Calculated properties

CdSe (10-10)/Ti3Ir interface / r2SCAN meta-GGA / energy per unit interface area: -0.16 J/m2
4H-SiC (0001)/Ag3In interface / r2SCAN meta-GGA / energy per unit interface area: 1.83 J/m2
3C-SiC (001)/V3Ir interface / r2SCAN meta-GGA / energy per unit interface area: 2.19 J/m2
InP (001)/NbB2 interface / r2SCAN meta-GGA / energy per unit interface area: 1.15 J/m2
GdB2 on CdTe(110) / r2SCAN meta-GGA / energy per unit interface area: 0.21 J/m2
NiBi2 on In2AsP(001) / r2SCAN meta-GGA / energy per unit interface area: 0.53 J/m2
InGaP2 (001)/HfRu interface / r2SCAN meta-GGA / energy per unit interface area: 0.70 J/m2
Si (001)/Pt2Si interface, with segregated Sr / r2SCAN meta-GGA / energy per unit interface area: 0.25 J/m2
SiGe (001)/TiPdGe interface / r2SCAN meta-GGA / energy per unit interface area: 0.87 J/m2
ZnO (0001)/CuSe2 interface / r2SCAN meta-GGA / energy per unit interface area: 1.10 J/m2
Si (111)/PtSi interface, with segregated N / r2SCAN meta-GGA / energy per unit interface area: 0.45 J/m2
Nb on Ge(111) / r2SCAN meta-GGA / energy per unit interface area: 0.06 J/m2